Formula	Space group	System	Method	Remark	Substitution energy [eV]
SrAu3Zn2	P6/mmm	Al substituting for Zn, 1 in 12	WC	doubtful: it includes the strain energy of another functional's geometry	-0.4
Ga$_2$SSe$_2$	Imm2	As at the Se position (As$_{Se}$), 1 in 18	DFT-LDA	doubtful: it includes the strain energy of another functional's geometry	1.6
CdZn$_5$SeTe$_5$	P3m1	I at the Se position (I$_{Se}$), 1 in 4	GGA-PBEsol	-	1.3
Ta3WO6	R3	Mo substituting for Ta (site 3 of 3), 1 in 12	DFT-LDA	doubtful: it includes the strain energy of another functional's geometry	0.5
CdIn$_2$O$_4$	I4$_1$/amd	Nb at the In position (Nb$_{In}$), 1 in 8	AM05	doubtful: it includes the strain energy of another functional's geometry	-1.5
orthorhombic Cu$_2$GeSe$_3$	-	Pt at the Ge position (Pt$_{Ge}$), 1 in 5	BEEF-vdW	doubtful: it includes the strain energy of another functional's geometry	0.8
WPt6Au	P4/mmm	Cu substituting for Au, 1 in 4	SevenNet-0 (machine-learned potential)	-	-0.4
Ge$_{11}$C	C2	Ga at the Ge position (Ga$_{Ge}$) (site 6 of 6), 1 in 22	HSE	doubtful: it includes the strain energy of another functional's geometry	0.0
CsSbF4	C2	Br substituting for F (1-fold site), 1 in 16	SevenNet-0 (machine-learned potential)	-	2.2
C40 CrSi$_2$	-	Au at the Si position (Au$_{Si}$), 1 in 18	GGA-PBEsol	doubtful	2.4
SnGe$_4$	I4$_1$/a	Ga at the Sn position (Ga$_{Sn}$), 1 in 6	r2SCAN+SOC	-	0.0
PtPd$_3$Te$_8$	C2/m	P at the Te position (P$_{Te}$) (site 2 of 3), 1 in 24	r²SCAN	-	0.7
Ni$_2$B	I4/mcm	Ta at the Ni position (Ta$_{Ni}$), 1 in 16	BEEF-vdW	doubtful: it includes the strain energy of another functional's geometry	0.1
rutile SnO$_2$	-	Zn at the Sn position (Zn$_{Sn}$), 1 in 8	HSE	doubtful: it includes the strain energy of another functional's geometry	6.2
InGa$_5$AlAs$_7$	Cm	Se at the As position (Se$_{As}$) (site 7 of 7), 1 in 21	DFT-LDA	doubtful: it includes the strain energy of another functional's geometry	0.4
MgFe$_6$P$_4$	P$\bar{6}$m2	O at the P position (O$_{P}$) (6-fold site), 1 in 12	vdW-DF-C09	doubtful: it includes the strain energy of another functional's geometry	1.3
Ca$_2$Ni$_6$GeC	R$\bar{3}$m	Co at the Ni position (Co$_{Ni}$), 1 in 24	HSE	-	1.0
Ga$_2$Se$_2$Te	I4$_1$md	Cd at the Ga position (Cd$_{Ga}$), 1 in 12	GGA-PBEsol	-	1.0
Ni$_3$C	R$\bar{3}$c	Si at the C position (Si$_{C}$), 1 in 8	r²SCAN	-	0.7
Cu2MnGaSe4	I-42m	Si substituting for Ga, 1 in 4	GGA-PBEsol	-	0.5
cubic BAs	-	Au at the B position (Au$_{B}$), 1 in 27	BEEF-vdW	-	3.4
Ca$_2$MgO$_3$	P$\bar{3}$m1	Cu at the Mg position (Cu$_{Mg}$), 1 in 4	MACE-MPA-0 (machine-learned potential)	-	4.6
SnGe$_2$	I4$_1$/amd	In at the Sn position (In$_{Sn}$), 1 in 10	r²SCAN	-	0.2
Bi$_2$OS$_2$	Ibam	Mg at the Bi position (Mg$_{Bi}$), 1 in 12	PET-OMat-S+D3(BJ) (machine-learned potential)	-	-1.8